Computed values

crystal, symmetry, functional, dense-line contrast of the mask [%], reticle-induced offset in best focus between two pitches [nm]
K2Cd3GeAs4, Cm, "Meep, on r²SCAN", 92.7, 12.3
As2KPd2, "I4/mmm, no. 139", "Meep, on r²SCAN+rVV10", 96.5, 6.3
Al7C3N3, P63mc, "Meep, on r²SCAN", 99.5, 13.6
Ho2Re2C3, C2/m, "Meep, on r²SCAN", 95.6, 5.5